Calculated properties

When a neutral Sb vacancy (site 3 of 3) in In5AlSb6 (space group P-4m2) (24-atom cell, from the pure elements) is calculated with r²SCAN, the E_f is 2.75 eV.

When a neutral vacant Ge site (next to 2 Ge and 2 Si) in Sn₅Ge₄Si₃ (space group Cm) (36-atom cell, from the pure elements) is calculated with r2SCAN+SOC (remark: doubtful: it includes the strain energy of another functional's geometry), the E_f is 0.34 eV.